DFT results

When tetragonal HfRh4Zn2Si in P4/mmm, tetragonal is calculated with r²SCAN+SOC, the DOS near EF (about ±0.4 eV) is 0.233 states/eV per atom.
We ran DFT (PBEsol) on the (001) surface of monoclinic Fe4B3 in C2/c, monoclinic (slab thickness = 7.4 Å) and found that its electron work function is 4.6 eV.
We ran r²SCAN+SOC on Pb substituting for Ga (PbGa) (10-fold site) in monoclinic ScPdGa4 in P2_1/m, monoclinic (sublattice concentration 1/16) and found that its DOS near EF (about ±0.4 eV) is 0.302 states/eV per atom.
We ran r²SCAN+D3(BJ) on P substituting for Se (PSe) (site 2 of 6) in trigonal HfZrTaSe6 in P3m1, trigonal (sublattice concentration 1/24) and found that its DOS near EF (about ±0.4 eV) is 0.293 states/eV per atom.
We ran HSE06 hybrid DFT on the (001) surface of tetragonal Fr5HF4 in I4/m, tetragonal (slab thickness = 12.3 Å) (remark: doubtful) and found that its conduction band minimum below the vacuum level is 0.6 eV.
We ran HSE06 hybrid DFT on the (110) surface of tetragonal Pb4SnSSe4 in I4/m, tetragonal (slab thickness = 13.5 Å) and found that its calculated Eg is 1.3 eV.
When orthorhombic Ca2Zn2S3O in Pmm2, orthorhombic is calculated with HSE06@PBE, the calculated Eg is 2.7 eV.
When Sn substituting for vanadium (Sn_{V}) in hexagonal TaVGe in P-62m, hexagonal (sublattice concentration 1/9) is calculated with DFT (PBEsol), the DOS near EF (about ±0.4 eV) is 0.744 states/eV per atom, the total magnetization of the cell is 0.000 Bohr magnetons and the highest spin magnetic moment among all atomic sites is 0.000 Bohr magnetons.
We ran r²SCAN+SOC on Ag substituting for W (AgW) in α-tungsten diphosphide (6.25% Ag doping) and found that its DOS near EF (about ±0.4 eV) is 0.326 states/eV per atom.
When vanadium substituting for Mo (next to 3 S and 3 Se) in monoclinic W2Mo2S5Se3 in Cm, monoclinic (sublattice concentration 1/4) is calculated with r²SCAN+D3(BJ)-ATM (remark: doubtful: the moment doesn't fit the electron count, so bands are partly filled on this k-mesh), the total magnetization of the cell is 0.684 Bohr magnetons and the highest spin magnetic moment among all atomic sites is 0.478 Bohr magnetons.
When Ti substituting for Cr (TiCr) (8-fold site) in hexagonal Cr5BSi3 in P6_3/mcm, hexagonal (sublattice concentration 1/20) is calculated with BEEF-vdW, the DOS near EF (about ±0.4 eV) is 0.890 states/eV per atom, the spin polarisation in the vicinity of the Fermi level is -3.40 % and the highest spin magnetic moment among all atomic sites is 0.661 Bohr magnetons.
We ran r2SCAN meta-GGA on Pb substituting for Al in LaYAl2 in P4/mmm (1 in 16) and found that its DOS near EF (about ±0.4 eV) is 0.472 states/eV per atom.